Computed values

vacancy-compensated In-doped Pca2₁ ZrO₂, In on 6.25% of cation sites and vacancies on 1.56% of O sites, (111) thin film, in-plane biaxial strain 0%, one Zr₃₀In₂O₆₃ quasirandom supercell, homogeneous ferroelectric switching along the polar/spacer layer-exchange path | r²SCAN+rVV10 | transition-state volume per cation: 34.06 Å³ | calculated electronic band gap (at the transition state): 4.05 eV